Computed values

Interstitial C in Fe2VAl (Fm-3m) was studied in r²SCAN, where its V(host + one C atom) − V(host) equals 9.3 Å³ and its difference in total cell magnetic moment (with minus without one interstitial C atom) equals 0.11 μ_B.